Computed values

At the PET-MAD-S 1.6 (machine-learned potential) level, a neutral Al-on-S antisite in Zr3AlS [Cmcm] (30-atom cell, from the pure elements) shows an energy of formation of 5.0 eV.
At the mBEEF level, a neutral Yb vacancy in YbMn2Ge2 [I4/mmm] (25-atom cell, from the pure elements) (remark: doubtful: it includes the strain energy of another functional's geometry) shows an energy of formation of 3.6 eV.
At the r2SCAN level, a neutral Ti antisite on the La site (Ti_La) (site 2 of 3) in La3Ti4O12 [No. 38] (38-atom cell, from the pure elements) shows an energy of formation of 4.2 eV.
At the PBEsol level, a neutral Sb vacancy (site 2 of 2) in AgAu2InSb2 [P-4m2] (24-atom cell, from the pure elements) shows an energy of formation of 1.1 eV.